Calculated properties

[SevenNet-l3i5 (machine-learned potential)] Mg3LaY2Ag3 in Amm2: formation enthalpy = -0.28 eV atom⁻¹
[r2SCAN meta-GGA] vanadium monoselenide in P63/mmc, (10-10)-plane biaxial strain: +1.2% (remark: not the ground state): magnetic moment per atom = 1.50 Bohr magnetons per atom
[LAK] Pb5S2SeTe2 in I4mm, +0.8% biaxial strain in the (110) plane: harmonic average of the effective mass of holes over crystal directions = 0.401 m_e, E_strained − E_unstrained = 1.025 meV/atom, average in-plane stress (tensile positive) = 0.604 GPa
[r2SCAN meta-GGA] CuSiNS in R3m: formation enthalpy = 0.46 eV atom⁻¹
[BLYP] Ge6Se5Te in C2/m, at 8 GPa: calculated minimum vertical band gap = 0.216 eV
[MS1] ScPtAuCu in Pmmm: volume = 15.6 Å^3/atom
[HSE06+D3] LiSbS2 in Pnma (remark: doubtful: two programs disagree under rev-vdW-DF2): a-axis length = 5.912 Å
[rev-vdW-DF2] W3VSe8 in P-6m2, ε_biax = +1.6% in the (10-10) plane, all other strains zero: N(E) within ~0.4 eV of E_F = 0.198 states/eV per atom, spin polarisation near the Fermi level = -14.23 %, maximum site-projected spin moment = 0.862 μB, E_strained − E_unstrained = 3.637 meV/atom, average in-plane stress (tensile positive) = 1.776 GPa